DFT results

1. trigonal Sc2O2Se (space group #164): DFT-HSE06 theoretical bandgap energy 2.1 eV
2. trigonal Sn2P2Te5 (space group #164): DFT-HSE06 theoretical bandgap energy 0.2 eV
3. MgCd2Se3 (space group Cmc21): LAK theoretical bandgap energy 2.1 eV
4. trigonal Sb4Se4BrCl3 (space group #156), -3.6% strain along the [1-100] axis, no transverse cell relaxation: evGW@r²SCAN theoretical bandgap energy 1.5 eV